Calculated properties

- Fe1 Ni2 O3 in Immm: Meep, on r²SCAN with the gap of HSE06 wire-grid extinction ratio at 193 nm 22.0 dB, wire-grid transmittance at 193 nm 27 %